Calculations on CsBeBr3(22-43) (R3m, #160) with r²SCAN+rVV10 yield a surface formation energy of 0.21 J/m2.

Calculations on Ba2La2Se5 (Cmce, #64) with an independent-particle absorption spectrum (r²SCAN, shifted to HSE06's gap) yield a calculated absorption onset relative to the band gap of 0.09 eV, a birefringence Δn at 589 nm of 0.104 and a refractive index at 589 nm of 2.75.

Calculations on the (010) surface of Ba2GeTe2Se2 (P21/m) with r²SCAN+rVV10 yield a surface formation energy of 0.43 J/m2.

Calculations on Cu2HgO2 (P43212) with HSE06 yield a calculated smallest direct gap of 1.22 eV.

With r²SCAN, we obtain for Sc5Ge2Se2 (Cmce, #64) an average volume per atom of 19.8 Å³ per atom.

Calculations on Fe6IrSi (P4/mmm, #123) with r²SCAN yield an average volume per atom of 12.1 Å³ per atom.

Calculations on RbNaS (P4/nmm, #129) with r²SCAN+rVV10 yield a magnetization M of 0.00 μB per atom.

Calculations on PuNbO4 (C2/c) with r²SCAN yield a shear modulus of 57 GPa and an elastic modulus of 149 GPa.

With r²SCAN, we obtain for Fe5Sn2B (I4/mcm) a principal plasma energy ratio ħω_p,mid/ħω_p,max of 1, an α_sol (flat surface) of 38 %, a T_vis (daylight, 10 nm thick film) of 25 %, a −ε_1/ε_2 at 633 nm of 0.32, a reflectance at 633 nm of 61 % and a 633 nm reflectivity contrast between light polarizations of 3 points.

Calculations on lanthanum oxytelluride (I4/mmm, #139) with HSE06 yield a calculated energy band gap of 2.78 eV.

With r²SCAN, we obtain for hexagonal diamond silicon(0001) (P6_3/mmc, #194) a surface formation energy of 1.80 J/m2. Experiment gives Si (Fd-3m) a surface energy of 1.23 J/m² ({111} implied).

Calculations on CaHg(CO3)2 (R-3, #148) with HSE06 yield a calculated energy band gap of 3.79 eV.